Calculated properties

With WC, we obtain for SrLaAgIn (F-43m) a density of states within about 0.2 eV of the Fermi level of 0.731 states/eV per atom and a mean Fermi velocity of 4.148 10⁵ m/s. With DFT (PBEsol), we obtain for YPtZnAl₂ (I4mm) a phonon-limited resistivity at 300 K of 20.0 μΩ cm. Calculations on MgHfNi₂ (Fm-3m) with r2SCAN+rVV10 yield an energy of formation of -0.31 eV/atom. With LMBJ, we obtain for AgTlGeF6 (P312) (-1.5% biaxial strain in the (0001) plane) a theoretical smallest direct gap of 5.128 eV.